When YScN2 [C2/m] is calculated with DFT (r2SCAN), the lowest zone-centre optic mode frequency (negative when imaginary) is 81.42 cm^-1.
When Ca2In4SO7 [R3m] is calculated with r2SCAN+D3(BJ)-ATM (remark: without LO-TO splitting), the highest optical phonon frequency at Γ is 578 cm^-1.
When Nb4Ta3Mo2 [P-3m1] is calculated with hybrid DFT (HSE06), the average volume per atom is 17.3 Å³/atom.
We ran PET-OMat-S (machine-learned potential) on Ga4Sn [C2/m] (remark: doubtful: it relaxed to a cell whose proportions differ from the given one's by over 8%) and found that its lowest zone-centre optic mode frequency (negative when imaginary) is 39.65 cm^-1.
When rhombohedral LaGaO3 [R-3c] is calculated with DFT (r2SCAN), the a-axis lattice constant is 5.531 Å, the length of lattice vector c is 13.35 Å, the theoretical density is 7.229 g/cm³, the average nearest-neighbor distance is 2.066 Å and the avg. distance from Ga to its 6 NNs is 1.975 Å. As measured, it has a = 5.579, c = 13.54 Å (high-temperature, LaAlO3 type, high-temperature phase, hexagonal axes). As measured, LaGaO3 (perovskite, Pnma) has a density of 7.208 g/cm³ (from unit-cell volume).
We ran hybrid DFT (HSE06) on ordered NaSbS0.5TeSe0.5 [P1] and found that its average volume per atom is 30.7 Å³/atom.
We ran DFT-PBEsol on Na2LiS3 [Cm] and found that its lowest zone-centre optic mode frequency (negative when imaginary) is 63.19 cm^-1, its orientationally averaged electronic relative permittivity εr,∞ is 4.456 and its long-wavelength refractive index n∞ averaged over polarisation directions is 2.111.
We ran PET-OMat-S (machine-learned potential) on Ag3NbS2Te2 [C2] and found that its K0 is 42 GPa.